Simulation summary

Formula & Space group & Functional & Remark & Mixing energy relative to TiMoWO$_9$ and HfMoWO$_9$ in the P4mm structure [meV per atom] \\
\hline
W$_2$Mo$_2$TiHfO$_{18}$ & I4mm & GGA-PBEsol & doubtful: the cell and its end members may not have kept one structure & -3.994 \\